Computed values

crystal, case, functional, "⟨d(Cl–Si)⟩ (defect Cl, 2 neighbors, 96-site cell, 1 k-point) [Å]", net integrated spin magnetization [Bohr magnetons]
4H-SiC, "defect pair of Sc substituting for Si and Cl substituting for C, polytype 4H, total charge Q = 0, local symmetry Cs", DFT (r2SCAN), 2.249, 0